Calculated properties

1. MgZn3O4 (Pmn21), (120) surface: r²SCAN+rVV10 surface energy 1.4 J/m²
2. ZnTa2O6 (P42/mnm), (110) surface: r²SCAN surface energy 0.9 J/m²
3. BiGeNaTe$_3$ (P3m1), (10$\bar{1}$1) slab: r²SCAN+rVV10 surface energy 0.4 J/m²
4. cesium silver neodymium bromide Cs$_2$AgNdBr$_6$ (Fm$\bar{3}$m), (210) slab: r²SCAN+rVV10 (remark: perhaps lowered by a distortion) surface energy 0.3 J/m²